Simulation summary

formula & space group & case & method & result \\
\hline
Ta3Ni2Ge & Fd-3m & - & r²SCAN & formation energy from the elements -0.3 eV atom⁻¹ \\
NaGa₄N₄H & P3m1, #156 & - & HSE06 & theoretical minimum direct band gap 2.34 eV; ρ 5.13 g/cm3; energy relative to the most stable decomposition products 38 meV/atom \\
NiMnO₃ & R3c, #161 & - & r2SCAN+U & formation energy from the elements -1.6 eV atom⁻¹ \\
Tm₂BiO₂ & I4/mmm, #139 & (103) slab & r²SCAN & surface energy σ 0.9 J/m^2 \\
rhenium triboride & P3̄m1, #164 & gap: HSE06, wavelength: 193, period: 100, width: 30, height: 225 & r2SCAN, with independent particles & refractive index n of the film at 193 nm 2.65; thin-film extinction coefficient (k) at λ = 193 nm 2.12 \\
CuAu₂TaTe₄ & P4̄2m, #111 & temperature: 600, bands: hse06, carriers: electrons, doping: 19 & AMSET without the carriers' screening of phonons (r2SCAN's bands fitted to HSE06's, with spin-orbit coupling) & S (AMSET, ne = 10¹⁹ cm⁻³, T = 600 K) -500 uV/K; AMSET power factor at 600 K and optimal electron doping 23.5 μW/(cm K²); n-type PF_max at 600 K (AMSET, best axis) 39.2 μW/(cm K²); best-to-worst-axis S²σ ratio at 600 K from AMSET, at the electron concentration that maximizes the best-axis S²σ 2.5; ZT at optimal n-type doping (T = 600 K, assumed κL) 0.99 \\
CuNi₄O₅ & C2/m, #12 & - & r2SCAN+U & formation energy from the elements -1.1 eV atom⁻¹ \\
Ba₂ZnTeO₆ & R3̄m, #166 & - & r2SCAN+rVV10 with independent particles and HSE06's gap & Abbe value 40.7; polarization anisotropy of the absorption onset 0.11 eV; electronic contribution to the relative permittivity at the independent-particle level 3.77; maximum theoretical power conversion efficiency (PCE) of a solar absorber layer 500 nm thick 0.0 %; linear absorption coefficient at a wavelength of 589 nm 0.00 per μm \\
Ba₄CdSb₃O₁₂ & Im3̄m, #229 & (321) slab & PBEsol & surface energy σ 0.8 J/m^2 \\
NiIrO4 & P2/c & - & r²SCAN & largest atom-resolved magnetic moment 1.14 μB; net magnetization 0.16 T; absolute value of the spin polarization at EF 1 % \\
Lu₂TeS₂ & Immm, #71 & temperature: 300 & r2SCAN+rVV10 & κph ∥ c (300 K, BTE, r2SCAN) 3.28 W/m-K \\
MgAl2SiO6 & R3 & (10-10) surface & r²SCAN & surface energy σ 1.9 J/m^2 \\